Calculated properties

formula  system  method  remark  initial-state O 1s binding-energy shift (relative to its element's mean in the defect-free film) [eV]  initial-state O 1s binding-energy shift (relative to the same atom without the defect) [eV]
InGaZnO₄ (amorphous, low density, 5.53 g/cm³)  O atom (bonded to 3 Ga; 3.15 Å from the defect) at an O vacancy holding one H (charge +1; as H on metal; the missing O was bonded to 3 Ga and 1 Zn; nearest metals Ga at 2.1 Å, Zn at 2.2 Å, Ga at 2.4 Å, Ga at 2.5 Å and Ga at 3.1 Å)  r²SCAN  not checked against measurements; a learned potential made the glass; the structure isn't a minimum in HSE06; without the cell's charged background, about 0.2 eV higher per unit of positive charge; with the core hole its sign may differ  0.47  0.27
amorphous oxide with a metal composition of In:Ga:Zn = 1:3:2  O atom (bonded to 1 Ga and 3 Zn; to 1 Ga and 2 Zn without the defect; 2.69 Å from the defect) at an O vacancy (charge 0; the missing O was bonded to 1 In, 1 Ga and 1 Zn; nearest metals Zn at 1.5 Å, Ga at 1.6 Å, In at 2.5 Å, Ga at 3.1 Å and Ga at 3.1 Å)  r²SCAN  not checked against measurements; a learned potential made the glass; with the core hole its sign may differ  0.45  0.17